C18H30F2O2P2 [P-1] was studied in r2SCAN+rVV10 shifted to the HSE06 gap, where its direct absorption onset at α = 1 μm⁻¹ equals 4.00 eV, its computed excess of the optical onset over the energy gap equals 0.02 eV, its direct absorption onset at α = 10 μm⁻¹ equals 4.00 eV, its α at 589 nm (direct transitions only) equals 0.00 per μm and its maximum theoretical PV efficiency for a 0.5-micrometer-thick absorber (direct absorption only) equals 0.0 %.
triclinic Mn2H2I7 [P1] was studied in r2SCAN+U+rVV10, where its PDOS(E_F) of manganese 3d orbitals per eV per atom of Mn equals 0.093, its PDOS(E_F) of hydrogen 1s orbitals per eV per atom of H equals 0.003 and its PDOS(E_F) of iodine 5p orbitals per eV per atom of I equals 0.25.